Simulation summary

DFT-HSE06 run on GaAl3P4 (space group P-43m), C on P's site, an ordered alloy finished: distance from the C atom to its nearest neighbour, Al (charge -1) = 2.00 Å, displacement of the C atom from the lattice site (charge -1) = 0.02 Å
DFT-HSE06 run on ordered AlSb0.5As0.5 (space group P-4m2), C_As defect, chemically ordered alloy finished: distance from the C atom to its nearest neighbour, Al (charge 0) = 2.03 Å, displacement of the C atom from the lattice site (charge 0) = 0.00 Å, distance from the C atom to its nearest neighbour, Al (charge -1) = 2.04 Å, displacement of the C atom from the lattice site (charge -1) = 0.00 Å
DD-RSH-CAM run on ordered AlSb0.125As0.875 (space group F-43m), C_Sb defect, chemically ordered alloy finished: distance from the C atom to its nearest neighbour, Al (charge -1) = 2.01 Å, displacement of the C atom from the lattice site (charge -1) = 0.01 Å